DFT results

monoclinic TiCoBi₂O₆ (P2₁/c) / r²SCAN+U (remark: has imaginary modes) / most imaginary phonon frequency: -39 cm^-1 / largest phonon frequency in the Brillouin zone: 654 cm^-1
rhombohedral Mn₂La₃Sb₃O₁₄ (R3̄m) / r²SCAN+U (remark: has imaginary modes) / most imaginary phonon frequency: -78 cm^-1 / largest phonon frequency in the Brillouin zone: 754 cm^-1
monoclinic TiCrF₅ (C2/m) / r²SCAN+U (remark: has imaginary modes) / most imaginary phonon frequency: -51 cm^-1 / largest phonon frequency in the Brillouin zone: 713 cm^-1 / highest Γ-point LO phonon wavenumber: 713 cm^-1
Bi6ZrO12 (R-3) / r2SCAN meta-GGA (remark: has imaginary modes) / most imaginary phonon frequency: -209 cm^-1
hexagonal Co₆DyGe₆ (P6/mmm) / r2SCAN meta-GGA (remark: has imaginary modes) / most imaginary phonon frequency: -90 cm^-1 / largest phonon frequency in the Brillouin zone: 347 cm^-1
tetragonal BiCa₄SbS (I4mm) / r²SCAN+rVV10 (remark: has imaginary modes) / most imaginary phonon frequency: -53 cm^-1 / largest phonon frequency in the Brillouin zone: 441 cm^-1 / highest Γ-point LO phonon wavenumber: 441 cm^-1
Sr2CuF8 (C2/m) / r2SCAN meta-GGA (remark: has imaginary modes) / most imaginary phonon frequency: -129 cm^-1
La6Cu6O17 (C2/m) / r2SCAN meta-GGA (remark: has imaginary modes) / most imaginary phonon frequency: -200 cm^-1
trigonal Os₂NiSr₃O₉ (P3̄m1) / r²SCAN+U (remark: has imaginary modes) / most imaginary phonon frequency: -123 cm^-1 / largest phonon frequency in the Brillouin zone: 819 cm^-1
orthorhombic Pt₂Ge₃ (Pnma) / r2SCAN meta-GGA (remark: has imaginary modes) / most imaginary phonon frequency: -36 cm^-1 / largest phonon frequency in the Brillouin zone: 256 cm^-1
tetragonal RuTiSr₃O₇ (I4mm) / r2SCAN meta-GGA (remark: has imaginary modes) / most imaginary phonon frequency: -146 cm^-1
orthorhombic SnCuAsS₄ (Imma) / r2SCAN meta-GGA (remark: has imaginary modes) / most imaginary phonon frequency: -75 cm^-1 / largest phonon frequency in the Brillouin zone: 358 cm^-1
hexagonal MoO₃ (P6/mmm) / r2SCAN meta-GGA (remark: has imaginary modes) / most imaginary phonon frequency: -463 cm^-1
Cu3V4S8 (Cm) / r2SCAN meta-GGA (remark: has imaginary modes) / most imaginary phonon frequency: -133 cm^-1
Ba3CuSb2O9 (C2/m) / r2SCAN meta-GGA (remark: has imaginary modes) / most imaginary phonon frequency: -49 cm^-1 / largest phonon frequency in the Brillouin zone: 706 cm^-1
orthorhombic K₂MnSO₄F₃ (Pbcn) / r²SCAN+U (remark: has imaginary modes) / most imaginary phonon frequency: -35 cm^-1 / largest phonon frequency in the Brillouin zone: 1253 cm^-1 / highest Γ-point LO phonon wavenumber: 1253 cm^-1